At the DFT (r2SCAN) level, Si3N4 in R-3 shows a density ρ of 3.22 g/cm³, a ΔE vs. competing phases of 144 meV atom⁻¹ and an atomisation energy per atom of 5.88 eV/atom. In experiments on Si3N4 (hexagonal), the cohesive energy is 5.93 eV per atom (atomization energy from thermochemical data at 298 K). In experiments on Si3N4 (phase not stated), the density is 3.184 g/cm³.

According to DFT (r2SCAN), LuZrN2 in R-3m has a density ρ of 9.74 g/cm³, a ΔE vs. competing phases of -1 meV atom⁻¹, an atomisation energy per atom of 6.92 eV/atom and a density of states at the Fermi level of 0.24 per eV per atom.

According to r²SCAN+rVV10, trigonal MgSi<sub>4</sub>C<sub>4</sub>O in P3m1 has a density ρ of 3.28 g/cm³, a ΔE vs. competing phases of 20 meV atom⁻¹ and an atomisation energy per atom of 6.32 eV/atom.

According to DFT (r2SCAN), monoclinic Ge<sub>7</sub>As<sub>5</sub> in C2/m has a density ρ of 3.93 g/cm³, a ΔE vs. competing phases of 15 meV atom⁻¹ and an atomisation energy per atom of 3.49 eV/atom.

According to DFT (r2SCAN), MoMn7As4 in P4mm has a density ρ of 7.14 g/cm³, a ΔE vs. competing phases of 66 meV atom⁻¹, an atomisation energy per atom of 3.60 eV/atom and a density of states at the Fermi level of 0.38 per eV per atom.

According to DFT (r2SCAN), orthorhombic Mn<sub>4</sub>ZnC<sub>2</sub> in Pnma has a density ρ of 6.83 g/cm³, a ΔE vs. competing phases of 60 meV atom⁻¹, an atomisation energy per atom of 4.27 eV/atom and a density of states at the Fermi level of 0.32 per eV per atom.

At the rev-vdW-DF2 level, rhombohedral Sn<sub>3</sub>WO<sub>6</sub> in R3 shows a density ρ of 6.03 g/cm³.

According to DFT (r2SCAN), tetragonal Pd<sub>11</sub>S<sub>2</sub> in P-4m2 has a density ρ of 9.88 g/cm³, a ΔE vs. competing phases of 77 meV atom⁻¹ and an atomisation energy per atom of 4.00 eV/atom.

According to DFT (r2SCAN), monoclinic LiCu<sub>3</sub>AlSbO<sub>6</sub> in C2 has a density ρ of 5.55 g/cm³, a ΔE vs. competing phases of 4 meV atom⁻¹ and an atomisation energy per atom of 4.68 eV/atom.

According to DFT (r2SCAN), TlInF4 in Pbcm has a density ρ of 6.40 g/cm³, a ΔE vs. competing phases of 8 meV atom⁻¹ and an atomisation energy per atom of 3.88 eV/atom.

At the DFT (r2SCAN) level, cubic Zr<sub>8</sub>N<sub>7</sub> in Fm-3m shows a density ρ of 7.11 g/cm³, a ΔE vs. competing phases of 12 meV atom⁻¹, an atomisation energy per atom of 7.10 eV/atom and a density of states at the Fermi level of 0.44 per eV per atom.

According to DFT (r2SCAN), orthorhombic NiRh<sub>3</sub>O<sub>8</sub> in Immm has a density ρ of 6.80 g/cm³, a ΔE vs. competing phases of 31 meV atom⁻¹, an atomisation energy per atom of 4.55 eV/atom and a density of states at the Fermi level of 0.61 per eV per atom.

According to r²SCAN+rVV10, triclinic Cs<sub>4</sub>Bi<sub>2</sub>O<sub>5</sub> in P-1 has a density ρ of 6.05 g/cm³, a ΔE vs. competing phases of 37 meV atom⁻¹ and an atomisation energy per atom of 3.54 eV/atom.

At the DFT (r2SCAN) level, Ca7FeHf6N14 in P-1 shows a density ρ of 7.43 g/cm³, a ΔE vs. competing phases of 63 meV atom⁻¹ and an atomisation energy per atom of 6.04 eV/atom.

At the DFT (r2SCAN) level, rhombohedral Hf<sub>6</sub>Pb<sub>4</sub>B<sub>3</sub> in R-3m shows a density ρ of 12.28 g/cm³, a ΔE vs. competing phases of 32 meV atom⁻¹, an atomisation energy per atom of 5.72 eV/atom and a density of states at the Fermi level of 0.25 per eV per atom.

At the DFT (r2SCAN) level, rhombohedral B<sub>2</sub>TeO<sub>6</sub> in R-3 shows a density ρ of 3.89 g/cm³ and an atomisation energy per atom of 5.31 eV/atom.

According to DFT (r2SCAN), rock-salt ThN in Fm-3m has a density ρ of 11.83 g/cm³, a ΔE vs. competing phases of -94 meV atom⁻¹, an atomisation energy per atom of 7.09 eV/atom and a density of states at the Fermi level of 0.51 per eV per atom. As measured, ThN (Fm-3m) has a density of 11.9 g/cm³ and a cohesive energy of 1426 kJ/mol (heats of formation).

At the DFT (PBEsol) level, trigonal Hf<sub>2</sub>Zr<sub>2</sub>Hg<sub>2</sub>C<sub>3</sub> in P-3m1 shows a density ρ of 11.59 g/cm³, a ΔE vs. competing phases of -7 meV atom⁻¹ and a density of states at the Fermi level of 0.20 per eV per atom.

At the hybrid DFT (HSE06) level, tetragonal Ac<sub>2</sub>Se<sub>3</sub> in I-42d shows a density ρ of 7.44 g/cm³ and a ΔE vs. competing phases of -101 meV atom⁻¹.

According to r²SCAN+rVV10, La3CdAlS7 in P63 has a density ρ of 4.67 g/cm³, a ΔE vs. competing phases of 3 meV atom⁻¹ and an atomisation energy per atom of 5.28 eV/atom.

At the DFT (r2SCAN) level, orthorhombic Ti<sub>2</sub>WB<sub>5</sub> in Cmcm shows a density ρ of 7.73 g/cm³, a ΔE vs. competing phases of 3 meV atom⁻¹, an atomisation energy per atom of 6.96 eV/atom and a density of states at the Fermi level of 0.21 per eV per atom.

At the r²SCAN+U level, monoclinic Sr<sub>9</sub>Cu<sub>6</sub>Hf<sub>7</sub>O<sub>20</sub>S<sub>6</sub> in P2/m shows a density ρ of 6.56 g/cm³ and a ΔE vs. competing phases of 69 meV atom⁻¹.

At the DFT (r2SCAN) level, tetragonal HfZr<sub>2</sub>S in P4<sub>2</sub>/n shows a density ρ of 8.56 g/cm³, a ΔE vs. competing phases of 122 meV atom⁻¹, an atomisation energy per atom of 5.99 eV/atom and a density of states at the Fermi level of 0.63 per eV per atom.

At the r²SCAN+rVV10 level, cubic La<sub>2</sub>Th<sub>2</sub>O<sub>7</sub> in Fd-3m shows a density ρ of 7.75 g/cm³, a ΔE vs. competing phases of 128 meV atom⁻¹ and an atomisation energy per atom of 7.63 eV/atom.

At the r²SCAN+rVV10 level, tetragonal FePt<sub>5</sub>I<sub>12</sub> in I-4m2 shows a density ρ of 6.48 g/cm³, a ΔE vs. competing phases of 171 meV atom⁻¹ and an atomisation energy per atom of 2.99 eV/atom.

At the DFT (r2SCAN) level, Mn2Co12Ir12B in P3 shows a density ρ of 15.16 g/cm³, a ΔE vs. competing phases of 101 meV atom⁻¹, an atomisation energy per atom of 5.74 eV/atom and a density of states at the Fermi level of 0.78 per eV per atom.

At the r²SCAN+rVV10 level, Bi2S3 in P63mc shows a density ρ of 6.50 g/cm³, a ΔE vs. competing phases of 33 meV atom⁻¹ and an atomisation energy per atom of 3.29 eV/atom. As measured, Bi2S3 (Pnma) has a cohesive energy of 1393.7 kJ/mol (298 K, enthalpy of atomisation at 298.15 K). As measured, Bi2S3 (orthorhombic, Pnma) has a density of 6.78 g/cm³ (298 K).

At the DFT (r2SCAN) level, hexagonal CsTh<sub>6</sub>Al<sub>7</sub>Ge<sub>2</sub>Si<sub>9</sub> in P-6m2 shows a density ρ of 6.26 g/cm³, a ΔE vs. competing phases of -1 meV atom⁻¹, an atomisation energy per atom of 4.93 eV/atom and a density of states at the Fermi level of 0.48 per eV per atom.

At the r²SCAN+rVV10 level, NaHf4C18S8 in P3m1 shows a density ρ of 4.17 g/cm³, a ΔE vs. competing phases of 27 meV atom⁻¹, an atomisation energy per atom of 6.90 eV/atom and a density of states at the Fermi level of 0.17 per eV per atom.

According to r²SCAN+rVV10, tetragonal KGe<sub>4</sub>Nb<sub>16</sub>Te<sub>16</sub> in P4/m has a density ρ of 6.00 g/cm³, a ΔE vs. competing phases of 2 meV atom⁻¹, an atomisation energy per atom of 5.09 eV/atom and a density of states at the Fermi level of 0.11 per eV per atom.

At the DFT (r2SCAN) level, orthorhombic TaSiAs in Pnma shows a density ρ of 9.76 g/cm³, a ΔE vs. competing phases of 79 meV atom⁻¹, an atomisation energy per atom of 5.63 eV/atom and a density of states at the Fermi level of 0.14 per eV per atom.

According to DFT (PBEsol), trigonal BaZr<sub>6</sub>C<sub>3</sub>O<sub>6</sub> in P-31m has a density ρ of 5.54 g/cm³, a ΔE vs. competing phases of 92 meV atom⁻¹ and a density of states at the Fermi level of 0.18 per eV per atom.